Calculated properties

Within DD-RSH-CAM with spin-orbit coupling, MgGa2SnN4 in I-42m is found to have a calculated excess of the least direct gap over the band gap by DD-RSH-CAM of 0.00 eV.

olivine-type cadmium orthogermanate was studied in DD-RSH-CAM with spin-orbit coupling, where its calculated excess of the least direct gap over the band gap by DD-RSH-CAM equals 0.00 eV.

orthorhombic bismuth metasilicate in No. 36 was studied in DD-RSH-CAM with spin-orbit coupling, where its calculated excess of the least direct gap over the band gap by DD-RSH-CAM equals 0.00 eV.

CuMg$_{2}$GaSe$_{4}$ in No. 121 was studied in DD-RSH-CAM with spin-orbit coupling, where its calculated excess of the least direct gap over the band gap by DD-RSH-CAM equals 0.00 eV.